Simulation summary

Within Boltzmann equation in r2SCAN+rVV10, Ag2 Hg1 Sn1 Te4 (I-4, tetragonal) (temperature: 300) is found to have an average phonon broadening relative to mode frequency at 300 K from the BTE with the r2SCAN functional of 5.88 % and a fraction of the phonon thermal conductivity carried by interband tunneling at 300 K (r2SCAN BTE) of 14.56 %.

CuHgSeI (Pna21) was studied in r2SCAN meta-GGA, where its ε_elec from r2SCAN equals 8.07.

Within HSE06 with spin-orbit coupling, lanthanum metaphosphate (C2221, orthorhombic) is found to have a ΔE_valley (VBM, HSE06) of 0.000 meV, a relative weight of the Rashba component in the HSE06 conduction-band-edge spin texture of 0.00 % and a Rashba-like share of the spin pattern at the top of the valence band (HSE06 hybrid functional) of 0.00 %.

Ca1 La2 Sb2(201) (P4/mbm, tetragonal) was studied in r2SCAN+rVV10, where its surface energy equals 0.95 J/m2.